First-principles data

[r2SCAN+rVV10] tetragonal Au1 Ba2 F2 Te2 (space group P-4m2, tetragonal): reflection dip wavelength λ_dip = 600 nm, reflectivity at the dip = 15 %